Computed values

1. TiPdSi2 (space group P2_1/m, no. 11): PET-OMAD-S (machine-learned potential) (remark: doubtful: it relaxed to a cell whose proportions differ from the given one's by over 8%) lowest ω_opt(Γ) (< 0 if imaginary) 74.65 cm⁻¹
2. CdHgPCl (space group R3m, no. 160): PBE+D3(BJ) lowest ω_opt(Γ) (< 0 if imaginary) 30.64 cm⁻¹
3. Na2Se3 (space group Cmc2_1, no. 36): PET-MAD-S 1.6 (machine-learned potential) lowest ω_opt(Γ) (< 0 if imaginary) 10.71 cm⁻¹
4. MnZnSe2 (space group P-3m1, no. 164): MACE-MPA-0 (machine-learned potential) lowest ω_opt(Γ) (< 0 if imaginary) 49.97 cm⁻¹
5. Zr2SiGe (space group Pmn2_1, no. 31): PET-MAD-S 1.6 (machine-learned potential) lowest ω_opt(Γ) (< 0 if imaginary) 117.0 cm⁻¹
6. HfZr2N3 (space group P-3m1): MACE-MPA-0 (machine-learned potential) lowest ω_opt(Γ) (< 0 if imaginary) 94.69 cm⁻¹
7. FePdNi (space group Imm2, no. 44): MACE-MPA-0 (machine-learned potential) lowest ω_opt(Γ) (< 0 if imaginary) 139.7 cm⁻¹
8. Fe3Ni2 (space group C2/m, no. 12): PET-OMat-S (machine-learned potential) lowest ω_opt(Γ) (< 0 if imaginary) 59.46 cm⁻¹
9. MgScGaO4 (space group R3m): PBE lowest ω_opt(Γ) (< 0 if imaginary) 118.2 cm⁻¹
10. CoNiB (space group Ima2, no. 46): SevenNet-l3i5 (machine-learned potential) lowest ω_opt(Γ) (< 0 if imaginary) 125.8 cm⁻¹
11. Ag2CuSn (space group Pmn2_1, no. 31): PET-OMat-S (machine-learned potential) lowest ω_opt(Γ) (< 0 if imaginary) 54.20 cm⁻¹
12. ZrTiSi2 (space group Pmn2_1, no. 31): PET-OMAD-S (machine-learned potential) lowest ω_opt(Γ) (< 0 if imaginary) 154.2 cm⁻¹
13. CdMnTe2 (space group P-3m1, no. 164): MACE-MPA-0 (machine-learned potential) lowest ω_opt(Γ) (< 0 if imaginary) 59.25 cm⁻¹
14. AuAgIn (space group F-43m, no. 216): PBEsol lowest ω_opt(Γ) (< 0 if imaginary) 110.8 cm⁻¹
15. WMoO4 (space group Cm): CHGNet 0.3.0+D3(BJ) (machine-learned potential) lowest ω_opt(Γ) (< 0 if imaginary) 80.41 cm⁻¹
16. In2NCl (space group Pmn2_1, no. 31): LDA lowest ω_opt(Γ) (< 0 if imaginary) 34.73 cm⁻¹
17. Na3PSe4 (space group P-42_1c, no. 114): PET-OMAD-S (machine-learned potential) lowest ω_opt(Γ) (< 0 if imaginary) 22.90 cm⁻¹
18. Ga3AlAs3Sb (space group P3m1): PET-OMAD-S (machine-learned potential) lowest ω_opt(Γ) (< 0 if imaginary) 40.54 cm⁻¹
19. CaGeSi (space group R3m): MACE-MPA-0 (machine-learned potential) lowest ω_opt(Γ) (< 0 if imaginary) 145.6 cm⁻¹
20. Hg2Zn3SeTe4 (space group Imm2, no. 44): Stillinger-Weber (force field) lowest ω_opt(Γ) (< 0 if imaginary) 35.91 cm⁻¹
21. Sn3Se4S2 (space group P-1, no. 2): SevenNet-0+D3(BJ) (machine-learned potential) lowest ω_opt(Γ) (< 0 if imaginary) 46.90 cm⁻¹
22. Hf4ZrS10 (space group C2/m): MACE-MPA-0+D3(BJ) (machine-learned potential) lowest ω_opt(Γ) (< 0 if imaginary) 40.09 cm⁻¹
23. Al2NP (space group R-3m, no. 166): PBEsol lowest ω_opt(Γ) (< 0 if imaginary) 220.7 cm⁻¹
24. In2TeSe (space group R3m, no. 160): PBE+D3(BJ) lowest ω_opt(Γ) (< 0 if imaginary) 35.70 cm⁻¹